Simulation summary

methylated amorphous SiO2 (a model of SiOCH), with 2.8 Si-CH3 and 1.4 OH per nm², reaction Ru(tmm)(CO)3 → Ru(tmm)(CO)2* + CO (Ru(tmm)(CO)3 = tricarbonyl(trimethylenemethane)ruthenium) at a full inhibitor layer of bis(dimethylamino)dimethylsilane (bound by SiMe2(NMe2)2 + H* → SiC4H12N* + C2H7N; 0.7 per nm²), 1.45 nm² cell, gas at 10 Pa
functional: transition-state theory on r²SCAN+rVV10
remark: not checked against measurements; a spectator ligand has slipped on or left its metal; from a constrained structure, not a true saddle; one patch of a glass that a learned potential made; the constraint may raise the top; the slab may have a lower form; the true top may be higher; with estimated vibrations
log10 of the surface reaction rate constant relative to the adsorbed state, k in s⁻¹, T = 250 °C: -10.4

bare Cu(111), reaction Ru(EtCp)2 → Ru(EtCp)* + EtCp* (Ru(EtCp)2 = bis(ethylcyclopentadienyl)ruthenium) at a full inhibitor layer of butanoic acid (bound by nPrCOOH → C4H7O2* + ½ H2; 6.1 per nm²), 1.48 nm² cell, gas at 10 Pa
functional: transition-state theory on rev-vdW-DF2//r²SCAN+rVV10
remark: not checked against measurements; a surface atom is drawn up, over an unknown barrier; from a constrained structure, not a true saddle; the final products' energy is unknown; the inhibitors move aside, over an unknown barrier; with estimated vibrations
log₁₀ of the net reaction rate per surface site (s⁻¹) at 150 °C, side reactions ignored: -44.4
log₁₀ of the net reaction rate per surface site (s⁻¹) at 250 °C, side reactions ignored: -36.0
log₁₀ of the net reaction rate per surface site (s⁻¹) at 350 °C, side reactions ignored: -30.3

amorphous HfO2 film surface with an areal OH density of 6.7/nm², reaction O-[C2H6ClSi]* + HfCl4 → O-HfCl3* + [C2H6ClSi]Cl at a full inhibitor layer of dichlorodimethylsilane (bound by SiMe2Cl2 + H* → SiC2H6Cl* + HCl; 3.3 per nm²), less one molecule per cell,, lateral cell area 1.19 nm², under 10 Pa of gas
functional: transition-state theory on HSE06-D3(BJ)//r²SCAN+rVV10
remark: not checked against measurements; an unconfirmed saddle; one patch of a glass that a learned potential made; with estimated vibrations
log10 of the surface reaction rate constant relative to the adsorbed state, k in s⁻¹, T = 250 °C: -5.5

bare tungsten(110), reaction Al(iBu)3 → Al(iBu)2* + iBu* (Al(iBu)3 = triisobutylaluminium) at a full inhibitor layer of butanethiol (bound by BuSH → C4H9S* + ½ H2; 6.1 per nm²), less one molecule per cell,, supercell area of 1.48 nm²
functional: rev-vdW-DF2//r²SCAN+rVV10
remark: not checked against measurements; from a constrained structure, not a true saddle; the inhibitors move aside, over an unknown barrier; the reference layer relaxed to a lower form
ETS relative to the separated reactants: 6.09 eV
activation energy from the adsorbed state: 6.74 eV
change in transition-state energy on inhibition, inhibited minus uninhibited, most favourable site on each surface: 8.68 eV

clean TiN(100) surface, reaction [C5H4N]* + Mo(cht)(CO)3 → [C5H4N]Mo(cht)(CO)2* + CO (Mo(cht)(CO)3 = tricarbonyl(cycloheptatriene)molybdenum) at a full inhibitor layer of pyridine (bound by pyridine → C5H4N* + ½ H2; 4.5 per nm²), less one molecule per cell,, lateral cell area 1.78 nm², under 10 Pa of gas
functional: transition-state theory on r²SCAN+rVV10
remark: not checked against measurements; a spectator ligand has slipped on or left its metal; its electronic state is in doubt; with estimated vibrations
log10 of the forward prefactor in s⁻¹ at 250 °C, with the adsorbed state as the initial state: 10.8
log10 of the surface reaction rate constant relative to the adsorbed state, k in s⁻¹, T = 250 °C: -14.9

Si0.5Ge0.5(100), with OH on each dimer's Si and H on its Ge, on alternate sides of the row, reaction Ge-H* + MoCl5 → Ge-MoCl4* + HCl, 1.22 nm² cell
functional: r²SCAN+rVV10
remark: not checked against measurements; one random arrangement of the alloy
reaction energy between isolated reactants and isolated products: -1.16 eV

bare ruthenium(0001), reaction Ni(dmap)2 → Ni(dmap)* + dmap* (Ni(dmap)2 = bis(1-dimethylamino-2-propoxo)nickel), supercell area of 1.57 nm²
functional: r²SCAN+rVV10
remark: this method missed its lab check on barriers; the saddle may be that of another motion
ETS relative to the separated reactants: -3.19 eV

hydroxylated monoclinic ZrO2(-111), with 4.5 bridging OH per nm², carrying the product of O-H* + Ru(cymene)(chd) → O-Ru(cymene)(chd·H)*, reaction Ru(cymene)(chd·H)* + H2 → RuH(cymene)(chd·H)* + H* (with that H on an atom that held the fragment), 1.33 nm² cell
functional: ωB97M-V//r²SCAN+rVV10
remark: not checked against measurements; a lower path may exist
activation energy from the adsorbed state: 1.08 eV
ETS relative to the separated reactants: 0.92 eV

bare cobalt(0001), reaction CoCp(CO)2 → Co(C5H5)(CO)* + CO* (CoCp(CO)2 = dicarbonyl(cyclopentadienyl)cobalt) at a full inhibitor layer of aniline (bound by aniline → C6H6N* + ½ H2; 2.0 per nm²), less one molecule per cell,, lateral cell area 1.47 nm², under 10 Pa of gas
functional: transition-state theory on r²SCAN+rVV10
remark: not checked against measurements; from a constrained structure, not a true saddle; with estimated vibrations
Arrhenius activation energy at 250 °C, relative to the adsorbed state: 0.09 eV
log10 of the forward prefactor in s⁻¹ at 250 °C, with the adsorbed state as the initial state: 13.1
log10 of the surface reaction rate constant relative to the adsorbed state, k in s⁻¹, T = 250 °C: 12.2
log10(k_rev/s⁻¹) at 250 °C: 5.8
log10 of the reaction probability at 250 °C: 0.0

β-Si3N4(0001) slab with surface densities of 6.0 nm⁻² for Cl and 6.0 nm⁻² for NH, tricarbonyl(trimethylenemethane)ruthenium adsorbed, supercell area of 1.50 nm²
functional: ωB97M-V//r²SCAN+rVV10
remark: not checked against measurements
adsorption energy of the intact molecule, negative when bound: -0.41 eV